Simulation summary

compound & space group & case & theory & result \\
\hline
WTiMo₂S₈ & P3m1 & Cr substitutional on Mo (site 1 of 2), on 1 of 6 sublattice sites & HISS & density of electronic states g(E) within roughly 0.4 eV on either side of the Fermi level 0.071 states/eV per atom \\
V₂Ru₃ & I4/mmm & neutral Ru monovacancy (4-fold site), 25-atom supercell & HSE & density of electronic states g(E) within roughly 0.4 eV on either side of the Fermi level 0.515 states/eV per atom \\
NiAu₄Ag & P4/mmm & neutral Au monovacancy (next to 4 Ag and 8 Au), 24-atom supercell & r2SCAN+rVV10 & density of electronic states g(E) within roughly 0.4 eV on either side of the Fermi level 0.702 states/eV per atom \\
MgY₂CrB & P4/mmm & - & AM05+SOC & density of electronic states g(E) within roughly 0.4 eV on either side of the Fermi level 0.913 states/eV per atom; largest local spin magnetic moment μ_spin 2.555 μ_B; maximum absolute m_orb over all atomic sites 0.029 μ_B \\
NbW3S6Se2 & P3m1 & neutral Nb vacancy, 48-atom cell & r²SCAN & density of electronic states g(E) within roughly 0.4 eV on either side of the Fermi level 0.145 states/eV per atom \\
Lu₅Sn₃O & Fmmm & N substitutional on O, on 1 of 4 sublattice sites & HSE & density of electronic states g(E) within roughly 0.4 eV on either side of the Fermi level 0.433 states/eV per atom \\
Nb₄MoNi & P4/mmm & - & r2SCAN+rVV10 & density of electronic states g(E) within roughly 0.4 eV on either side of the Fermi level 0.953 states/eV per atom \\
Ca₂Ni₃ZnSi₄ & P4̄m2 & neutral Si monovacancy (site 3 of 3), 30-atom supercell & HSE & density of electronic states g(E) within roughly 0.4 eV on either side of the Fermi level 0.355 states/eV per atom \\